Formula	Case	Functional	Remark	Result
bare (-111)-oriented monoclinic ZrO<sub>2</sub> surface	ordered monolayer of the thiol C11H24OS (R-SH → RS* + H*, R = 11-hydroxyundecyl, H* on a surface anion)	rev-vdW-DF2	this kind of calculation missed its lab check; at one density or more, protons moved, so the layer isn't quite the equation's product	optimal packing density in terms of energy per molecule, comparing 2.25 and 4.51 2.25 molecules/nm²
pristine (110) surface of rutile SnO<sub>2</sub>	ordered monolayer of the phosphonic acid C8H19O3P (R-PO(OH)2 → RPO3H* + H*, R = octyl, H* on a surface anion)	optB88-vdW on rev-vdW-DF2 geometries	this kind of calculation missed its lab check; sensitive to the slab's thickness; at one density or more, not every molecule is bonded to the surface; at one density or more, a proton has passed between the heads, so the equation gives their average form; at one density or more, protons moved, so the layer isn't quite the equation's product	surface density that minimises the energy per adsorbed molecule (2.33, 3.11 and 4.66 compared) 2.33 molecules/nm²